Simulation summary

When an O atom (bonded to 3 Ga; 2.66 Å from the defect) at an O vacancy (charge +2; the missing O was bonded to 1 In and 2 Ga; nearest metals In at 2.4 Å, Ga at 2.9 Å, In at 3.3 Å, Ga at 3.4 Å and Ga at 3.5 Å) in amorphous In-Ga-O with In:Ga = 1:1 is calculated with LAK on r²SCAN geometries (remark: such values missed their lab check; a learned potential made the glass; includes a lasting rearrangement of the glass), the ¹⁷O quadrupolar coupling constant C_Q is 4.52 MHz.

When an O atom (bonded to 1 Ga and 3 Zn; 3.29 Å from the defect) at interstitial H (charge +1; as a hydroxyl; nearest metals Ga at 2.2 Å, Zn at 2.3 Å, Zn at 2.3 Å, Zn at 2.7 Å and Zn at 2.8 Å) in amorphous phase of In-Ga-Zn-O with 1:3:6 cation stoichiometry is calculated with LAK on r²SCAN geometries (remark: such values missed their lab check; a learned potential made the glass; includes a lasting rearrangement of the glass), the ¹⁷O quadrupolar coupling constant C_Q is 5.20 MHz.

We ran LAK on r²SCAN geometries on an O atom (bonded to 3 Ga and 1 Zn; to 3 Ga without the defect; 2.82 Å from the defect) at interstitial H (charge -1; as H on metal; nearest metals Zn at 1.6 Å, Zn at 2.2 Å, Zn at 2.4 Å, Zn at 2.8 Å and Ga at 2.8 Å) in amorphous Ga-Zn-O with Ga:Zn = 1:1 (remark: such values missed their lab check; a learned potential made the glass; usually not the lowest form at this charge; includes a lasting rearrangement of the glass) and found that its ¹⁷O quadrupolar coupling constant C_Q is 2.82 MHz.

We ran LAK on r²SCAN geometries on an O atom (bonded to 3 In; 3.12 Å from the defect) at an O vacancy holding one H (charge +1; as H on metal; the missing O was bonded to 2 In and 2 Ga; nearest metals Ga at 1.8 Å, Ga at 2.1 Å, In at 2.5 Å, In at 2.6 Å and In at 3.6 Å) in amorphous phase of In-Ga-Zn-O with 3:2:1 cation stoichiometry (remark: such values missed their lab check; a learned potential made the glass) and found that its ¹⁷O quadrupolar coupling constant C_Q is 6.04 MHz.

When an O atom (bonded to 1 In and 2 Ga; to 2 In and 2 Ga without the defect; 2.56 Å from the defect) at interstitial H (charge -1; as a hydroxyl; nearest metals Zn at 2.4 Å, In at 2.5 Å, In at 2.5 Å, Ga at 2.7 Å and Ga at 2.7 Å) in amorphous phase of In-Ga-Zn-O with 2:3:1 cation stoichiometry is calculated with r2SCAN (remark: such values missed their lab check; a learned potential made the glass; metals trap two of the electrons, and in HSE06 such forms are almost never as stable as charge +1), the ¹⁷O quadrupolar coupling constant C_Q is 3.39 MHz and the quadrupolar asymmetry parameter ηQ is 0.57.

We ran LAK on r²SCAN geometries on an O atom (bonded to 3 Ga at 1.78 to 1.92 Å) in amorphous Ga2O3 (a-Ga2O3) (defect-free, quenched sample 5) (remark: such values missed their lab check; a learned potential made the glass) and found that its ¹⁷O quadrupolar coupling constant C_Q is 4.86 MHz.

When an O atom (bonded to 3 Ga; 3.37 Å from the defect) at an O vacancy (charge 0; the missing O was bonded to 3 Ga; nearest metals Ga at 1.5 Å, Ga at 1.7 Å, Ga at 2.9 Å, Ga at 3.0 Å and Zn at 3.5 Å) in amorphous Ga-Zn-O with Ga:Zn = 5:1 is calculated with r2SCAN (remark: such values missed their lab check; a learned potential made the glass), the ¹⁷O quadrupolar coupling constant C_Q is -3.28 MHz and the quadrupolar asymmetry parameter ηQ is 0.51.

When an O atom (bonded to 2 In and 1 Ga; 2.95 Å from the defect) at interstitial H (charge -1; as H on metal; nearest metals Zn at 1.8 Å, In at 1.8 Å, Zn at 3.2 Å, Ga at 3.4 Å and Ga at 3.7 Å) in amorphous phase of In-Ga-Zn-O with 4:1:1 cation stoichiometry is calculated with LAK on r²SCAN geometries (remark: such values missed their lab check; a learned potential made the glass; usually not the lowest form at this charge; includes a lasting rearrangement of the glass; the sign means little, as η is near 1), the ¹⁷O quadrupolar coupling constant C_Q is 3.32 MHz.

We ran LAK on r²SCAN geometries on an O atom (bonded to 2 In and 1 Ga; 2.98 Å from the defect) at interstitial H (charge -1; as H on metal; nearest metals In at 1.9 Å, In at 1.9 Å, Ga at 2.3 Å, In at 3.2 Å and Ga at 3.3 Å) in amorphous In-Ga-O with In:Ga = 2:1 (remark: such values missed their lab check; a learned potential made the glass; usually not the lowest form at this charge) and found that its ¹⁷O quadrupolar coupling constant C_Q is 4.48 MHz.

When an O atom (bonded to 1 In and 2 Ga; 3.21 Å from the defect) at an O vacancy (charge +2; the missing O was bonded to 2 Ga; nearest metals Ga at 2.2 Å, Ga at 2.7 Å, Ga at 2.9 Å, In at 3.4 Å and In at 3.5 Å) in amorphous In-Ga oxide (In:Ga = 1:2) is calculated with LAK on r²SCAN geometries (remark: such values missed their lab check; a learned potential made the glass), the ¹⁷O quadrupolar coupling constant C_Q is 5.21 MHz.

We ran HSE06 on r²SCAN geometries on an O atom (neighbours Ga at 1.81 Å (which has 4 O), Ga at 1.82 Å (4 O), Zn at 2.01 Å (4 O); 3.4 Å from the defect) at an O vacancy holding one H (charge +1; as H on metal; the missing O was bonded to 1 Ga and 3 Zn; nearest metals Zn at 1.8 Å, Zn at 1.9 Å, Zn at 2.8 Å, Ga at 3.0 Å and Zn at 3.2 Å) in amorphous Ga-Zn-O with Ga:Zn = 1:2 (remark: such values missed their lab check; a learned potential made the glass; includes a lasting rearrangement of the glass) and found that its ¹⁷O quadrupolar coupling constant C_Q is 4.83 MHz and its quadrupolar asymmetry parameter ηQ is 0.80.

When an O atom (bonded to 4 In; 3.19 Å from the defect) at an O vacancy with one H 3.1 Å away (charge -1; as H on metal; the missing O was bonded to 3 In; the metals nearest to the vacant site are In at 1.5 Å, In at 2.1 Å, In at 2.4 Å, Zn at 2.4 Å and In at 3.6 Å) in amorphous In-Zn-O with In:Zn = 2:1 is calculated with HSE06 on r²SCAN geometries (remark: such values missed their lab check; a learned potential made the glass; it may ionize in a larger cell; metals trap two of the electrons, and in HSE06 such forms are almost never as stable as charge +1; includes a lasting rearrangement of the glass), the ¹⁷O quadrupolar coupling constant C_Q is -1.84 MHz.

We ran HSE06 on r²SCAN geometries on an O atom (bonded to 2 Ga and 1 Zn; 1.84 Å from the defect) at an O vacancy (charge +2; the missing O was bonded to 1 Ga and 3 Zn; nearest metals Zn at 2.2 Å, Ga at 2.2 Å, Zn at 2.2 Å, Zn at 2.6 Å and Ga at 3.2 Å) in amorphous phase of In-Ga-Zn-O with 2:1:3 cation stoichiometry (remark: such values missed their lab check; a learned potential made the glass; includes a lasting rearrangement of the glass) and found that its ¹⁷O quadrupolar coupling constant C_Q is 4.65 MHz.

We ran r2SCAN on an O atom (of a hydroxyl; neighbours In at 2.14 Å (which has 5 O), In at 2.17 Å (6 O); H at 0.966 Å; 0.97 Å from the defect) at interstitial H (charge +1; as a hydroxyl; nearest metals In at 2.8 Å, Zn at 2.8 Å, In at 2.9 Å, Ga at 3.4 Å and In at 3.7 Å) in amorphous phase of In-Ga-Zn-O with 10:1:1 cation stoichiometry (remark: such values missed their lab check; a learned potential made the glass; includes a lasting rearrangement of the glass; the sign means little, as η is near 1) and found that its ¹⁷O quadrupolar coupling constant C_Q is -7.00 MHz and its quadrupolar asymmetry parameter ηQ is 0.91.

We ran LAK on r²SCAN geometries on an O atom (bonded to 3 In and 1 Zn; 2.71 Å from the defect) at an O vacancy with one H 2.1 Å away (charge -1; as H on metal; the missing O was bonded to 3 In; the metals nearest to the vacant site are In at 1.8 Å, In at 2.1 Å, In at 2.5 Å, In at 3.7 Å and In at 3.7 Å) in amorphous phase of In-Ga-Zn-O with 3:1:2 cation stoichiometry (remark: such values missed their lab check; a learned potential made the glass; the structure isn't a minimum in HSE06; it may ionize in a larger cell; metals trap two of the electrons, and in HSE06 such forms are almost never as stable as charge +1) and found that its ¹⁷O quadrupolar coupling constant C_Q is 1.31 MHz.

We ran HSE06 on r²SCAN geometries on an O atom (bonded to 4 Zn; 2.72 Å from the defect) at interstitial H (charge -1; as a hydroxyl; nearest metals Zn at 2.4 Å, In at 2.4 Å, Zn at 2.4 Å, In at 2.5 Å and Zn at 2.9 Å) in amorphous phase of In-Ga-Zn-O with 5:1:6 cation stoichiometry (remark: such values missed their lab check; a learned potential made the glass; the structure isn't a minimum in HSE06; it may ionize in a larger cell; metals trap two of the electrons, and in HSE06 such forms are almost never as stable as charge +1) and found that its ¹⁷O quadrupolar coupling constant C_Q is 2.32 MHz.

When an O atom (bonded to 1 In and 2 Ga; 3.52 Å from the defect) at an O vacancy with one H 3.6 Å away (charge -1; as H on metal; the missing O was bonded to 2 In and 1 Zn; the metals nearest to the vacant site are Zn at 1.4 Å, Ga at 1.5 Å, In at 2.4 Å, Zn at 2.9 Å and Zn at 3.5 Å) in amorphous InGaZnO4 cooled from the melt at 3 K/ps is calculated with LAK on r²SCAN geometries (remark: such values missed their lab check; a learned potential made the glass; metals trap two of the electrons, and in HSE06 such forms are almost never as stable as charge +1), the ¹⁷O quadrupolar coupling constant C_Q is 5.48 MHz.

We ran HSE06 on r²SCAN geometries on an O atom (bonded to 2 In and 1 Ga; to 3 In and 1 Ga without the defect; 1.82 Å from the defect) at interstitial H (charge -1; as a hydroxyl; nearest metals Ga at 2.5 Å, In at 2.7 Å, Ga at 2.7 Å, In at 2.9 Å and Ga at 3.1 Å) in amorphous phase of In-Ga-Zn-O with 3:1:1 cation stoichiometry (remark: such values missed their lab check; a learned potential made the glass; it may ionize in a larger cell; metals trap two of the electrons, and in HSE06 such forms are almost never as stable as charge +1; includes a lasting rearrangement of the glass) and found that its ¹⁷O quadrupolar coupling constant C_Q is -3.54 MHz.

We ran r2SCAN on an O atom (bonded to 3 Ga; 2.83 Å from the defect) at an O vacancy with one H 2.3 Å away (charge -1; as H on metal; the missing O was bonded to 2 Ga and 1 Zn; the metals nearest to the vacant site are Zn at 1.2 Å, Ga at 1.7 Å, Ga at 2.5 Å, Ga at 3.0 Å and Ga at 3.1 Å) in amorphous Ga-Zn-O with Ga:Zn = 2:1 (remark: such values missed their lab check; a learned potential made the glass; metals trap two of the electrons) and found that its ¹⁷O quadrupolar coupling constant C_Q is 6.58 MHz and its quadrupolar asymmetry parameter ηQ is 0.22.

When an O atom (bonded to 4 Zn at 1.89 to 2.41 Å) in amorphous In-Ga-Zn oxide (In:Ga:Zn = 1:1:4) (defect-free, quenched sample 6) is calculated with r²SCAN with semicore states (remark: such values missed their lab check; a learned potential made the glass), the ¹⁷O quadrupolar coupling constant C_Q is 2.00 MHz.

We ran r2SCAN on an O atom (bonded to 2 In and 2 Zn; 3.09 Å from the defect) at an O vacancy holding one H (charge -1; as H on metal; the missing O was bonded to 1 In, 1 Ga and 1 Zn; nearest metals Zn at 1.5 Å, In at 2.1 Å, Ga at 2.5 Å, Zn at 3.3 Å and Zn at 3.4 Å) in amorphous In-Ga-Zn oxide (In:Ga:Zn = 5:1:3) (remark: such values missed their lab check; a learned potential made the glass; it may ionize in a larger cell; metals trap two of the electrons, and in HSE06 such forms are almost never as stable as charge +1) and found that its ¹⁷O quadrupolar coupling constant C_Q is -0.81 MHz and its quadrupolar asymmetry parameter ηQ is 0.69.

We ran LAK on r²SCAN geometries on an O atom (bonded to 1 In and 3 Zn; 3.14 Å from the defect) at an O vacancy holding one H (charge +1; as H on metal; the missing O was bonded to 4 Zn; nearest metals Zn at 1.9 Å, Zn at 1.9 Å, Zn at 2.4 Å, Zn at 3.1 Å and Zn at 3.2 Å) in amorphous In-Zn oxide (In:Zn = 1:2) (remark: such values missed their lab check; a learned potential made the glass) and found that its ¹⁷O quadrupolar coupling constant C_Q is 3.08 MHz.

When an O atom (bonded to 4 Zn; 2.93 Å from the defect) at an O vacancy (charge +2; the missing O was bonded to 4 Zn; nearest metals Zn at 1.9 Å, Zn at 1.9 Å, Zn at 2.1 Å, Zn at 2.3 Å and Zn at 3.4 Å) in amorphous In-Zn-O with In:Zn = 1:5 is calculated with HSE06 on r²SCAN geometries (remark: such values missed their lab check; a learned potential made the glass; includes a lasting rearrangement of the glass), the ¹⁷O quadrupolar coupling constant C_Q is 1.50 MHz.

We ran r2SCAN on an O atom (bonded to 3 In; 3.75 Å from the defect) at an O vacancy holding two H (charge 0; as two H on metals; the missing O was bonded to 4 In; nearest metals In at 2.0 Å, In at 2.2 Å, In at 2.3 Å, In at 2.4 Å and In at 3.3 Å) in amorphous In2O3 (remark: such values missed their lab check; a learned potential made the glass) and found that its ¹⁷O quadrupolar coupling constant C_Q is 6.35 MHz and its quadrupolar asymmetry parameter ηQ is 0.51.

We ran LAK on r²SCAN geometries on an O atom (bonded to 3 In; 2.87 Å from the defect) at an O vacancy holding two H (charge +2; as one H on metal and a hydroxyl; the missing O was bonded to 3 In; nearest metals In at 1.9 Å, In at 2.2 Å, In at 2.7 Å, In at 3.1 Å and In at 3.3 Å) in amorphous In-Zn-O with In:Zn = 5:1 (remark: such values missed their lab check; a learned potential made the glass) and found that its ¹⁷O quadrupolar coupling constant C_Q is 5.30 MHz.

We ran HSE06 on r²SCAN geometries on an O atom (bonded to 3 Ga; 2.78 Å from the defect) at an O vacancy (charge +2; the missing O was bonded to 2 Ga and 1 Zn; nearest metals Ga at 2.2 Å, Zn at 2.5 Å, Ga at 2.9 Å, Ga at 3.0 Å and Ga at 3.2 Å) in amorphous phase of In-Ga-Zn-O with 1:4:1 cation stoichiometry (remark: such values missed their lab check; a learned potential made the glass; includes a lasting rearrangement of the glass) and found that its ¹⁷O quadrupolar coupling constant C_Q is 6.83 MHz.

We ran HSE06 on r²SCAN geometries on an O atom (bonded to 1 In and 2 Ga; 3.83 Å from the defect) at interstitial H (charge +1; as a hydroxyl; nearest metals Ga at 2.4 Å, Ga at 2.6 Å, Ga at 2.9 Å, Ga at 2.9 Å and In at 3.1 Å) in amorphous In-Ga oxide (In:Ga = 1:5) (remark: such values missed their lab check; a learned potential made the glass; includes a lasting rearrangement of the glass) and found that its ¹⁷O quadrupolar coupling constant C_Q is 4.39 MHz.

We ran LAK on r²SCAN geometries on an O atom (bonded to 1 In, 1 Ga and 2 Zn; 2.49 Å from the defect) at interstitial H (charge -1; as H on metal; nearest metals Ga at 1.7 Å, Zn at 1.8 Å, Zn at 2.3 Å, Ga at 2.4 Å and Ga at 3.5 Å) in amorphous phase of In-Ga-Zn-O with 1:1:2 cation stoichiometry (remark: such values missed their lab check; a learned potential made the glass; usually not the lowest form at this charge; the sign means little, as η is near 1) and found that its ¹⁷O quadrupolar coupling constant C_Q is 2.08 MHz.